Simulation summary

diamond cubic silicon [Fd-3m], Al_Si–Zn_Si center, charge -1, atom: Al with 3 Si at 2.41 Å and 1 Zn at 2.75 Å, part of the defect
functional: r2SCAN ΔSCF
remark: such values missed their lab check, which had only other elements; one k-point can split like atoms by about 0.3 eV
Al 2p BE shift due to initial-state effects, relative to the Al-on-Si defect at q = -1: 1.04 eV